[derived from a search for surface states (r2SCAN)] Be2TeSe [Pna21] (remark: may differ on a face or cut of like energy): surface-to-bulk band gap ratio (semilocal DFT) = 92 %
[DFT-PBEsol] TaNiPd4Au4 [Cmmm]: formation energy from the elements = -0.26 eV per atom